Np4SO3 (space group No. 221); PBEsol (remark: doubtful); density of states within about 0.4 eV of the Fermi level 2.062 states/eV per atom; spin polarisation near the Fermi level 74.58 %